* PtAg(10-10) surface in P-3m1, 9.6 Å film: DFT-r2SCAN (remark: doubtful: the cells may differ in a second way, such as a distortion that only some of them made, so their differences needn't come from the stated change) work function 4.9 eV
* ZrTi2Te6 in P-31m, atomically thin sheet, 2 layers: r2SCAN+rVV10 (remark: doubtful) work function 5.0 eV
* Nb2GaC in R-3m, (11-20) surface, 6.2 Å film: r2SCAN+D3(BJ)-ATM work function 3.6 eV
* Pd4Au in Immm, (001) surface, 20.8 Å film: vdW-DF-cx work function 5.1 eV
* TiMn2Ga3, (100) thin film, about 8 Å thick ({110} on the underlying tetragonal axes), with Al for the outermost Ga: DFT-PBEsol work function 4.4 eV
* Ti4Ta4W3 in C2/m, (110) surface, 8.9 Å film: DFT (LDA) work function 4.1 eV
* Zr3NO in R-3, (0001) surface, 5.2 Å film: DFT-PBEsol work function 4.4 eV
* BaAu2InBi in I-4m2, (100) surface, 4.7 Å film: HISS+SOC work function 3.5 eV